Computed values

- ZnGa2GeN4 (#6): PET-MAD-S 1.6 (machine-learned potential) ΔEf -0.48 eV/atom
- ordered Cs1.5Rb0.5N3I (#75): PBEsol cell volume per atom 28.3 Å^3/atom